In3AlP2As2 (R3m) by DFT (PBE) → volume 26.4 Å³/atom
Ge2ZrTiO6 (I4mm), at 5 GPa by HSE06 hybrid DFT → computed smallest direct gap 3.430 eV
tantalum niobium sulfide TaNbS4 (P-6m2), (0001) biaxial strain, ε = +0.8% by rVV10 → lattice constant a 3.394 Å, lattice constant c 12.04 Å, density 5.558 g/cm³, mean distance to the nearest neighbour 2.509 Å, shortest distance from Ta to its first shell of neighbours 2.508 Å, longest distance from Ta to its first shell of neighbours 2.508 Å
lead zirconium titanium oxide Pb2ZrTiO6 (P4/mmm) by MACE-MPA-0 (machine-learned potential) → volume 13.8 Å³/atom